We ran DFT (r2SCAN) on an O atom (bonded to 1 Ga and 2 Zn; 3.02 Å from the defect) at an O vacancy holding two H (charge 0; as two H on metals; the missing O was bonded to 2 Ga and 1 Zn; nearest metals Ga at 1.7 Å, Ga at 1.9 Å, Zn at 3.4 Å, In at 3.9 Å and Ga at 4.1 Å) in low-density a-InGaZnO₄ (ρ = 5.24 g/cm³) (remark: not checked against measurements; a learned potential made the glass; with the core hole its sign may differ) and found that its initial-state O 1s binding-energy shift (relative to its element's mean in the defect-free film) is -0.09 eV and its initial-state O 1s binding-energy shift (relative to the same atom without the defect) is 0.05 eV.

We ran CCSD(T)//PBE0-D3(BJ) on the gas-phase reaction SiF4(NH3) → SiF4 + NH3 (remark: not checked against measurements) and found that its bond dissociation enthalpy at 298 K is 27.1 kJ/mol.

When the band of the bend of SiH bonded to Ge and two Si (2 modes per cell) at the reacting site after the step Si2H6(g) → Si2H5* + H* (at the two atoms of one dimer (bare Si and bare Ge)) on Si(001)-(2×1) slab with the remaining surface sites passivated by hydrogen (cell area 2.4 nm²) is calculated with r2SCAN+rVV10 (remark: the product may have lower forms), the harmonic wavenumber (intensity-weighted mean) is 620 cm-1 and the harmonic wavenumber with D in place of H is 460 cm-1.

We ran harmonic transition-state theory on r2SCAN+rVV10//rev-vdW-DF2 on the reaction Ti(N(CH3)2)3(Cp)* + H* → Ti(N(CH3)2)2(Cp)* + HN(CH3)2* on Al-terminated Al3Ti(110) (remark: the same calculation in rev-vdW-DF2 missed its lab check on barriers; may include the slab's own magnetism; a lower path, on which other bonds change too, may exist; only an estimate, as no saddle converged) and found that its log10 of the forward rate constant in s⁻¹ (200 °C, per site at unit coverages) is -0.6, its log10 of the forward rate constant in s⁻¹ (300 °C, per site at unit coverages) is 1.8, its log10 of the forward rate constant in s⁻¹ (400 °C, per site at unit coverages) is 3.4 and its log10 of the backward rate constant in s⁻¹ (300 °C, per site at unit coverages) is -9.7.

We ran scalar-relativistic r2SCAN on an isolated pair of neutral V and Os atoms (lowest electronic state found, classical scattering by the repulsive part of the potential, by centre-of-mass energy) (remark: not checked against measurements) and found that its momentum-transfer cross section (at 100 eV) is 3.86 Å², its momentum-transfer cross section (at 300 eV) is 2.59 Å², its momentum-transfer cross section (at 1000 eV) is 1.52 Å² and its momentum-transfer cross section (at 3000 eV) is 0.830 Å².

When the reaction CH* → C* + H* on Si/Ti-terminated C54-TiSi2(131) (axes a < b < c) is calculated with r2SCAN+rVV10//rev-vdW-DF2 (remark: not checked against measurements; the surface itself rearranges), the reaction energy (each species adsorbed separately) is 0.84 eV.

We ran LAK on r2SCAN geometries on an O atom (bonded to 2 In and 2 Zn at 1.95 to 2.31 Å) in amorphous In-Ga-Zn oxide (In:Ga:Zn = 2:1:2) (defect-free, quenched sample 4) (remark: such values missed their lab check; a learned potential made the glass) and found that its quadrupole coupling C_Q of ¹⁷O is 3.27 MHz.

We ran rev-vdW-DF2 on CH₃Cl* -> CH₃* + Cl* on RhSi(011) with the MnP structure, Si-terminated, in the b < a < c setting and found that its C-Cl distance in the transition state (breaking bond) is 2.33 Å, its magnitude of the transition state's imaginary frequency (rigid slab) is 368 cm-1, its net Bader charge on the adsorbate in the transition state is -0.34 e and its zero-point correction to the forward barrier is -0.07 eV.

When the initial uptake of RuO4 after the inhibitor benzotriazole (100 Pa; a layer with a one-molecule gap in each cell wherever it stays) on bare Ru(0001) versus methylated amorphous SiO2 (a model of SiOCH), with 2.8 Si-CH3 and 1.4 OH per nm² (precursor at 10 Pa) is calculated with transition-state theory on r2SCAN+rVV10 (no better than guessing on published processes) (remark: this method missed its lab check on sticking probabilities; first steps on ideal surfaces, not a film's selectivity; one patch of a glass that a learned potential made; the slab may have a lower form; this approach missed its lab check on selectivity; uptake on Ru(0001) may be too high; uptake on SiOCH may be too low), the log10 of the uptake rate on Ru(0001) over that on SiOCH (150 °C) is 13.2, the log10 of the uptake rate on Ru(0001) over that on SiOCH (250 °C) is 11.5 and the log10 of the uptake rate on Ru(0001) over that on SiOCH (350 °C) is 10.2.

When the aqueous Si(NH₂)₃-NHBH₂ + H₃PO₄ reaction (Si–N cleavage, SiBN cluster model) (3 additional explicit water molecules, 1 M etchant, associative pathway, not the lowest path found) is calculated with ωB97M-V/C-PCM//B3LYP-D4 (remark: this method missed its lab check; ωB97M-V's Si-N barriers are far below those from measured etch rates), the Gibbs energy barrier at 25 °C (largest rise from the reactants or any minimum reached first) is 119.0 kJ/mol.

When interstitial W in Si2ON2 (space group Cmc21) is calculated with hybrid DFT (HSE06) (remark: a lower state may be missing; a further charge may be stable; this method missed its lab check), the highest stable charge is 3 e.

When the decomposition of surface-bound CH₂C(CH)O to surface-bound CH₂C(C)O and hydrogen adatom on Ru(101̄1) is calculated with rev-vdW-DF2 (remark: this method missed its lab check), the activation barrier from the adsorbed reactant is 0.40 eV.

When the reaction Ir(MeCp)* + H* → Ir* + MeCpH* on Ir(211) (MeCpH: 1-methylcyclopentadiene) is calculated with RPBE//rev-vdW-DF2 (remark: this method puts whole depositions too far uphill), the reaction energy (each species adsorbed separately) is 0.42 eV.

When an O atom (of a hydroxyl; neighbours Ga at 1.99 Å (which has 4 O), Zn at 2.03 Å (4 O), Zn at 2.15 Å (4 O); H at 0.969 Å; 0.97 Å from the defect) at interstitial H (charge +1; as a hydroxyl; nearest metals Ga at 2.4 Å, Zn at 2.4 Å, Zn at 2.6 Å, Ga at 3.2 Å and Zn at 3.4 Å) in amorphous phase of In-Ga-Zn-O with 1:3:6 cation stoichiometry (convolved with a 1 eV broadening function, energies calibrated on the observed peak of ZnO) is calculated with r2SCAN with half a core hole (remark: such values missed their lab check; a learned potential made the glass), the onset of the O K-edge absorption (where the cross-section reaches 0.25 Mb) is 534.44 eV, the centroid of the O K-edge absorption (over 528 to 548 eV) is 540.30 eV, the peak energy of the O K-edge absorption (1st of 2 peaks) is 539.4 eV and the peak energy of the O K-edge absorption (2nd of 2 peaks) is 543.7 eV.

When the reaction Si-O + H2O → Si-OH + H-O of one molecule with one Si-O bond in Hf₂Si₂O₅N₂ with an amorphous structure (at the bond with the lowest TS energy found) is calculated with rev-vdW-DF2 on r2SCAN+rVV10 geometries (remark: barely checked against measurements; a learned potential made the glass; probably about 0.2 eV too low, to judge by coupled cluster on molecules; the search is unsure in glasses with a metal; the attacked bond doesn't fully break; includes the molecule's move from another atom, where it may react more easily), the activation barrier (from the molecule's lowest state beside the bond) is 0.68 eV.

We ran CCSD(T)//PBE0-D3(BJ) on the gas-phase reaction ZnMe(NEtMe) → ZnHMe + MeN=CHMe (remark: not checked against measurements) and found that its reaction enthalpy at 298 K is 98.0 kJ/mol.

When gas-phase dissociative attachment (e + As(CF₃)₃ → CF₃ + As(CF₃)₂⁻) is calculated with B2GP-PLYP-D3(BJ)//ωB97X-D3(BJ) (remark: not checked against measurements), the thermochemical threshold energy at 0 K is -0.03 eV.

When the (001) Rh₂Si surface (space group No. 62) (outer planes as cut: Rh/Rh/Si/Rh at depths of 0.0/0.8/1.5/1.7 Å, axes: 5.5 × 3.9 × 7.4 Å) is calculated with r2SCAN+rVV10//rev-vdW-DF2 (remark: not checked against measurements), the surface energy (at mid-range chemical potentials) is 3.24 J/m2.

We ran hybrid DFT (HSE06) on a Na-on-Ta substitution in anosovite-type tantalum(V) nitride (4c site, 6-fold coordinated by nitrogen, average site–N distance 2.08 Å) (remark: this charge state isn't settled) and found that its distance from the Na atom to its nearest neighbour, N (charge 0) is 2.20 Å, its displacement of the Na atom from the lattice site (charge 0) is 0.10 Å, its distance from the Na atom to its nearest neighbour, N (charge -4) is 2.18 Å and its displacement of the Na atom from the lattice site (charge -4) is 0.01 Å.

We ran r2SCAN ΔSCF on r2SCAN+rVV10 geometries on a surface Al atom (bonded to 6 Ni and 4 Al, and to Br of the adsorbate; level with the adsorbate-free surface's top heavy atom) beside reacted HBr (split into Br (on Al and Ni) and H (on Ni)) on pristine NiAl(110) (surface coverage 1.08 nm⁻²) (remark: its lab check passed, but had no case like this; other products may be lower) and found that its core-level Al 2p3/2 binding-energy shift (relative to the substrate's own line) is 0.40 eV, its initial-state part of the Al 2p3/2 shift (relative to the substrate's own line) is 0.56 eV and its final-state (screening) part of the Al 2p3/2 shift (relative to the substrate's own line) is -0.16 eV.

When the etch step *GaCl2 + *N + HF(g) + HF(g) → *GaCl2-F + *N-H + HF(g) (HF splitting its H-F bond over GaCl2 and N, with a second HF as the proton's relay) on GaN(0001), with three Cl for every four top Ga atoms (1.05 nm² surface cell) is calculated with RPBE//r2SCAN+rVV10 (remark: not checked against measurements; a better way to the gas may need less; other bonds change too; the polar slab has an unscreened field; the product isn't quite the equation's), the desorption energy of the gaseous product is -0.38 eV.

When interstitial O in amorphous In-Ga-Zn oxide (In:Ga:Zn = 4:1:1) (at a site where it rests at charge 0 as a peroxide ion, with O bonded to Zn at 2.08 Å, In at 2.16 Å, and O bonded to In at 2.18 Å, In at 2.31 Å, Zn at 2.36 Å) is calculated with hybrid DFT (HSE06) (remark: a learned potential made the glass; not checked against measurements, and a related check on crystals missed; the RPA puts such levels lower in energy; one site in one model), the transition level below conduction band (0/-2) is 0.48 eV.

When the reaction W(CO)₄(PF₃)(g) + e⁻ → W(CO)₃(PF₃)⁻(g) + CO⁺(g) + e⁻ is calculated with PBE0-D3(BJ)//ωB97X-D3(BJ) (remark: not checked against measurements), the thermochemical threshold energy at 0 K is 13.88 eV.

We ran BEEF-vdW on rescaled rev-vdW-DF2 geometries on O in place of one Sc atom 2.6 Å below the Sc-terminated ScSi(010) surface (axes c < a < b, O relaxes off the site) (remark: the same calculation in rev-vdW-DF2 missed its lab check on pure metals) and found that its substitution energy (O taken from gaseous H2O minus H2, Sc returned to solid Sc) is 2.18 eV and its segregation energy (from the like site 4.8 Å deep, negative if this site is favored) is -0.18 eV.

We ran r2SCAN-D4//ωB97X-D3(BJ) on the gas-phase dissociative ionization e⁻ + SiClI → SiI⁺ + Cl + 2 e⁻ (remark: not checked against measurements) and found that its thermochemical threshold energy at 0 K is 11.63 eV.

When Li substituted at the Ta position in non-crystalline Ta₄N₅ (site average) is calculated with RPBE on r2SCAN geometries (remark: not checked against measurements; a learned potential made the glass; only 2 sites gave a value; sites were chosen for an easy hop of the host's atom), the binding energy to a neighbouring Ta vacancy (positive if they attract) is -0.53 eV.

We ran hybrid DFT (HSE06) on one H substituting for O in amorphous In-Ga-Zn oxide (In:Ga:Zn = 3:1:1) (n-type limit (EF at the CBM), references ½O₂ and ½H₂) (remark: a learned potential made the glass; not checked against measurements; some of its traps are shallow in r2SCAN, and may ionise in a larger cell) and found that its standard deviation over sites of the formation energy (charge -1) is 0.66 eV.

We ran transition-state theory on rev-vdW-DF2//r2SCAN+rVV10 on the reaction [C5H7O2]* + Mo(C6H6)2 → [C5H7O2]Mo(C6H6)* + C6H6 at a full inhibitor layer of acetylacetone (enol) (bound by Hacac + OH* → C5H7O2* + H2O; 3.6 per nm²) on amorphous Al₂O₃ with 7.2 OH per 100 Å² of surface (supercell area 1.11 nm², p_gas = 10 Pa) (remark: not checked against measurements; a structure isn't fully relaxed; from a constrained structure, not a true saddle; one patch of a glass that a learned potential made; the slab has a lower form; the top may be a constrained point on the way into the layer; the true top may be higher; with estimated vibrations) and found that its log10 of the reaction probability per collision (250 °C) is -16.8.

We ran CCSD(T)//ωB97X-D3(BJ) on gaseous SiEtF (name: ethylfluorosilicon) and found that its adiabatic electron affinity is 0.44 eV.

We ran r2SCAN-D4//PBE0-D3(BJ) on the gas-phase reaction SiH3CH2CHCH2 → CH3CHCH2 + SiH2 (remark: not checked against measurements) and found that its reaction enthalpy at 298 K is 242.8 kJ/mol.

When trimethylaluminium adsorbed on amorphous SiO₂ with 4.1 OH per 100 Å² of surface (1.45 nm² supercell) is calculated with r2SCAN+rVV10 (remark: not checked against measurements; one patch of a glass that a learned potential made; the slab has a lower form), the molecular adsorption energy (negative if bound) is -1.15 eV.

We ran hybrid DFT (HSE06) on a-InGaZnO (In:Ga:Zn = 1:1:4) with one O atom replaced by N (O site, host d(O–Zn) = 1.87, 1.92, 1.93 Å and d(O–In) = 2.24 Å, EF = E_CBM, μ = ½E(N₂) and ½E(O₂)) (remark: a learned potential made the glass; not checked against measurements, and a related check on crystals missed; one site in one model) and found that its formation energy (charge +1) is 5.46 eV and its formation energy (charge -1) is 4.22 eV.